At the rVV10 level, tetragonal Bi₂OS₂ [P4/nmm, #129] shows a softest optical mode frequency at q = 0 (negative if unstable) of 23.92 1/cm.
At the r2SCAN meta-GGA level, orthorhombic WIr₅ [Cmmm, #65] shows a softest optical mode frequency at q = 0 (negative if unstable) of 98.88 1/cm.
At the SevenNet-0+D3(BJ) (machine-learned potential) level, RbGaSbH [P3m1] shows a softest optical mode frequency at q = 0 (negative if unstable) of 59.22 1/cm.
At the HSE06 hybrid DFT level, rhombohedral GdGa₃O₆ [R3, #146] (+1.2% uniaxial strain along [0001]) shows a softest optical mode frequency at q = 0 (negative if unstable) of 128.0 1/cm.
According to PET-MAD-S 1.6 (machine-learned potential), tetragonal CaPbTe₂ [P4/mmm, #123] has a softest optical mode frequency at q = 0 (negative if unstable) of 33.81 1/cm.
At the DFT (PBEsol) level, NaLiRaSnSe4 [I-4] (+2.4% uniaxial strain along [001]) shows a softest optical mode frequency at q = 0 (negative if unstable) of 52.88 1/cm, a mean electronic dielectric constant ε_∞ of 5.780, a polarization-averaged long-wavelength refractive index of 2.404 and a double refraction (n_e − n_o) of -0.013.
At the r2SCAN meta-GGA level, orthorhombic Y₂ZrScP₂ [Immm, #71] (+0.8% biaxial strain in the (001) plane) shows a softest optical mode frequency at q = 0 (negative if unstable) of 123.2 1/cm.
According to r2SCAN meta-GGA, Ca2Ta2O7 [Fd-3m] (-4.5% uniaxial strain along [111], other dimensions held) has a softest optical mode frequency at q = 0 (negative if unstable) of 39.35 1/cm, a mean electronic dielectric constant ε_∞ of 4.515, a polarization-averaged long-wavelength refractive index of 2.125 and a double refraction (n_e − n_o) of -0.023.
At the SevenNet-l3i5 (machine-learned potential) level, orthorhombic Sn₃Si [Pmma, #51] shows a softest optical mode frequency at q = 0 (negative if unstable) of 30.32 1/cm.
According to r2SCAN meta-GGA, tetragonal KCuO [I4/mmm, #139] has a softest optical mode frequency at q = 0 (negative if unstable) of 61.29 1/cm.
At the MACE-MPA-0 (machine-learned potential) level, tetragonal WGaAl₂ [I4/mmm, #139] shows a softest optical mode frequency at q = 0 (negative if unstable) of 109.3 1/cm.
According to HSE03, rhombohedral CdTlAs₃O₆ [R3, #146] has a softest optical mode frequency at q = 0 (negative if unstable) of 38.62 1/cm.
At the MACE-MPA-0 (machine-learned potential) level, tetragonal Ti₂V₂Ir [I4/mmm, #139] shows a softest optical mode frequency at q = 0 (negative if unstable) of 121.0 1/cm.
At the DFT (PBEsol) level, tetragonal Ca₅Se₄Te [I4/m, #87] (-1% biaxial strain in the (001) plane) shows a softest optical mode frequency at q = 0 (negative if unstable) of 72.61 1/cm, a mean electronic dielectric constant ε_∞ of 6.125, a polarization-averaged long-wavelength refractive index of 2.475 and a double refraction (n_e − n_o) of -0.010.
According to DFT (PBEsol), Sr2Ni2OSe2F2 [I4/mmm] (at 12 GPa) has a softest optical mode frequency at q = 0 (negative if unstable) of 102.3 1/cm.
According to r2SCAN meta-GGA, Al2STe2 [Imm2] has a softest optical mode frequency at q = 0 (negative if unstable) of 77.32 1/cm, an average lattice thermal conductivity at 300 K of 9.137 W/m-K and an average lattice thermal conductivity of the isotopically pure crystal at 300 K of 9.501 W/m-K.
Experimentally, Tl2WO4 (phase not stated) has a refractive index of 2.08 (at 589 nm). According to r2SCAN meta-GGA, Tl2WO4 [I-42m] has a softest optical mode frequency at q = 0 (negative if unstable) of -38.06 1/cm, a mean electronic dielectric constant ε_∞ of 3.062, a polarization-averaged long-wavelength refractive index of 1.750 and a double refraction (n_e − n_o) of 0.018.
At the DFT (PBEsol) level, Al4GaAs5 [Imm2] shows a softest optical mode frequency at q = 0 (negative if unstable) of 66.72 1/cm, a mean electronic dielectric constant ε_∞ of 10.20 and a polarization-averaged long-wavelength refractive index of 3.193.
At the MACE-MPA-0 (machine-learned potential) level, η-AuSn₄ [Ccce, #68] (-1.6% uniaxial strain along [001]) shows a softest optical mode frequency at q = 0 (negative if unstable) of 17.10 1/cm.
According to DFT (PBEsol), tetragonal FeCo₂Sb [I4/mmm, #139] (-1% biaxial strain in the (001) plane) has a softest optical mode frequency at q = 0 (negative if unstable) of 138.9 1/cm.
At the DFT (PBEsol) level, cubic ScRhNiLi [F4̄3m, #216] (on the lattice of ScRhNiZn) shows a softest optical mode frequency at q = 0 (negative if unstable) of 146.4 1/cm.
At the PET-OMat-S (machine-learned potential) level, InGa3AlN5 [Imm2] shows a softest optical mode frequency at q = 0 (negative if unstable) of 99.16 1/cm, an average lattice thermal conductivity at 300 K of 61.07 W/m-K and an average lattice thermal conductivity of the isotopically pure crystal at 300 K of 65.44 W/m-K.
At the HSE06 hybrid DFT level, Ba2PdH4 [I4/mmm] shows a softest optical mode frequency at q = 0 (negative if unstable) of 68.22 1/cm.
According to r2SCAN meta-GGA, zincblende MgTe (+0.8% biaxial strain in the (001) plane) has a softest optical mode frequency at q = 0 (negative if unstable) of 235.1 1/cm, an average lattice thermal conductivity at 300 K of 19.39 W/m-K, a κ_lat ⊥ c at 300 K of 19.20 W/m-K, a c-axis phonon thermal conductivity κ_ph at T = 300 K of 19.76 W/m-K and an average lattice thermal conductivity of the isotopically pure crystal at 300 K of 20.65 W/m-K.